DFT results

| Crystal | System | Functional | Distance from the Sb atom to its nearest neighbour, Ru (charge +1) [Å] | Displacement of the Sb atom from the lattice site (charge +1) [Å] | Distance from the Sb atom to its nearest neighbour, Ru (charge 0) [Å] | Displacement of the Sb atom from the lattice site (charge 0) [Å] |
|---|---|---|---|---|---|---|
| B20 RuSi | antimony incorporated on the silicon sublattice (SbSi) | DD-RSH-CAM | 2.49 | 0.06 | 2.51 | 0.02 |